Simulation summary

| Formula | Space group | Case | Theory | Dilute heat of solution of Pb [eV] | Solution energy of Pb at the solubility limit [eV] | Volume change per Pb solute atom [Å^3] | Binding energy between a vacancy and a solute Pb atom [eV] |
|---|---|---|---|---|---|---|---|
| Hf3Ge2 | P4/mbm | dilute limit of Pb doping | r2SCAN meta-GGA | 1.14 | 1.14 | 11.0 | 0.39 |